Computed values

[ωB97M(2)//PBE0-D3(BJ)] gas-phase reaction WCl4 + H2 → WHCl3 + HCl (remark: not checked against measurements): reaction enthalpy at 298 K = 94.1 kJ/mol